HSE06+D3(BJ) predicts that SeS2 [Pa-3] has a calculated Eg of 0.00 eV.

DFT-r2SCAN gives Ca3PClBr2 [P4/mmm] (on the lattice of Ca3AsClBr2) a calculated Eg of 2.08 eV.